According to PET-OMAD-S (machine-learned potential), Mg2STe in P3m1, no. 156 (-1.2% biaxial strain in the (11-20) plane) has a softest optical mode frequency at q = 0 (negative if unstable) of 55.64 1/cm.
At the SevenNet-l3i5 (machine-learned potential) level, BaSn3 in Pm-3m, no. 221 shows a softest optical mode frequency at q = 0 (negative if unstable) of -65.39 1/cm.
According to PBE+D3(BJ), 2H β-gallium selenide has a softest optical mode frequency at q = 0 (negative if unstable) of 19.02 1/cm.
At the PET-OMat-S (machine-learned potential) level, Ga7AlP8 in P-4m2 shows a softest optical mode frequency at q = 0 (negative if unstable) of 54.16 1/cm.
According to GGA-PBEsol, a 2D slab of SSeW (+2% biaxial strain in its plane) has a softest optical mode frequency at q = 0 (negative if unstable) of 199.8 1/cm.
At the SevenNet-l3i5 (machine-learned potential) level, BaHfO6PbZr in Pmm2, no. 25 shows a softest optical mode frequency at q = 0 (negative if unstable) of -51.52 1/cm.
According to EAM (force field), Au5Ni3 in P4mm, no. 99 has a softest optical mode frequency at q = 0 (negative if unstable) of 40.87 1/cm.
According to PET-MAD-S 1.6 (machine-learned potential), GaAlN2 in R3m (+1% biaxial strain in the (0001) plane) has a softest optical mode frequency at q = 0 (negative if unstable) of 187.8 1/cm.
At the GGA-PBEsol level, CdHgS2 in P3m1, no. 156 (+2.4% biaxial strain in the (10-10) plane, other dimensions held) shows a softest optical mode frequency at q = 0 (negative if unstable) of 35.45 1/cm.
At the MACE-MPA-0 (machine-learned potential) level, heazlewoodite (trinickel disulfide) (+3% biaxial strain in the (0001) plane, other dimensions held) shows a softest optical mode frequency at q = 0 (negative if unstable) of 123.2 1/cm.
According to GGA-PBEsol, B6N5P in R3, no. 146 (-2.4% biaxial strain in the (0001) plane) has a softest optical mode frequency at q = 0 (negative if unstable) of 376.4 1/cm, a mean electronic dielectric constant ε∞ of 5.681, a long-wavelength index of refraction (isotropic average) of 2.383 and a Δn (ne − no) of 0.088.
At the r²SCAN+rVV10 level, a 2D slab of MoSe2 (molybdenum diselenide) shows a softest optical mode frequency at q = 0 (negative if unstable) of 168.0 1/cm.
According to MACE-MPA-0 (machine-learned potential), GaNbO4 (gallium niobate) in Pmc21, no. 26 has a softest optical mode frequency at q = 0 (negative if unstable) of -47.50 1/cm.
At the GGA-PBE level, 2H-gold shows a softest optical mode frequency at q = 0 (negative if unstable) of 36.44 1/cm.
At the r²SCAN+D4 level, GaAl4P4As in R3m shows a softest optical mode frequency at q = 0 (negative if unstable) of 60.58 1/cm, a mean electronic dielectric constant ε∞ of 7.877, a long-wavelength index of refraction (isotropic average) of 2.807 and a Δn (ne − no) of -0.007.
At the GGA-PBE level, CaF6InLi in P-31c, no. 163 (on the lattice of LiCaGaF6) shows a softest optical mode frequency at q = 0 (negative if unstable) of 84.48 1/cm, a mean electronic dielectric constant ε∞ of 2.247, a long-wavelength index of refraction (isotropic average) of 1.499 and a Δn (ne − no) of -0.013.
At the Tersoff (force field) level, GeSi in P3m1, no. 156 (+1.5% biaxial strain in the (0001) plane, other dimensions held) shows a softest optical mode frequency at q = 0 (negative if unstable) of 98.93 1/cm.
According to PET-OMat-S (machine-learned potential), AlAsPSb in Cc, no. 9 (remark: doubtful: it relaxed to a cell whose proportions differ from the given one's by over 8%) has a softest optical mode frequency at q = 0 (negative if unstable) of 46.59 1/cm.
At the GGA-PBE level, Cu2Ni in I4/mmm, no. 139 shows a softest optical mode frequency at q = 0 (negative if unstable) of 154.6 1/cm.
According to GGA-PBEsol, PdNiSi in F-43m has a softest optical mode frequency at q = 0 (negative if unstable) of 211.4 1/cm.
According to MACE-MPA-0 (machine-learned potential), CoGeNiSi in Pm, no. 6 has a softest optical mode frequency at q = 0 (negative if unstable) of 129.9 1/cm.
At the PBE+D3(BJ) level, MoSe4Ta in P-6m2, no. 187 shows a softest optical mode frequency at q = 0 (negative if unstable) of 24.73 1/cm.
At the MACE-MPA-0 (machine-learned potential) level, CK6Te in P-6m2, no. 187 shows a softest optical mode frequency at q = 0 (negative if unstable) of -50.31 1/cm.
According to MACE-MPA-0 (machine-learned potential), GeNiPd in P3m1, no. 156 has a softest optical mode frequency at q = 0 (negative if unstable) of 84.26 1/cm.
According to SevenNet-0 (machine-learned potential), MgAlCH in P4/mmm (+1.5% uniaxial strain along [110]) has a softest optical mode frequency at q = 0 (negative if unstable) of 175.8 1/cm.
At the r2SCAN meta-GGA level, A15 SnZr3 in Pm-3n, no. 223 shows a softest optical mode frequency at q = 0 (negative if unstable) of 91.24 1/cm.
According to r2SCAN meta-GGA, 4H-germanium carbide (+2% biaxial strain in the (0001) plane) has a softest optical mode frequency at q = 0 (negative if unstable) of 123.9 1/cm.
According to GGA-PBE, 6H-silicon carbide (started as P63mc (form 2)) has a softest optical mode frequency at q = 0 (negative if unstable) of 140.9 1/cm and a mean electronic dielectric constant ε∞ of 7.113. In experiments on it, the electronic permittivity is 6.52 (6H).
At the GGA-PBEsol level, O2SSrZr in P4/mmm, no. 123 shows a softest optical mode frequency at q = 0 (negative if unstable) of -170.0 1/cm, a mean electronic dielectric constant ε∞ of 5.785, a long-wavelength index of refraction (isotropic average) of 2.405 and a Δn (ne − no) of 0.042.
According to GGA-PBE, hexagonal diamond silicon in P63/mmc, no. 194 has a softest optical mode frequency at q = 0 (negative if unstable) of 102.1 1/cm.
According to GFN1-xTB (tight binding), Ge5Si in P3m1, no. 156 (at 1.5 GPa) has a softest optical mode frequency at q = 0 (negative if unstable) of 46.52 1/cm.
According to MACE-MPA-0 (machine-learned potential), Ag2GeLi in Fm-3m, no. 225 has a softest optical mode frequency at q = 0 (negative if unstable) of 89.34 1/cm.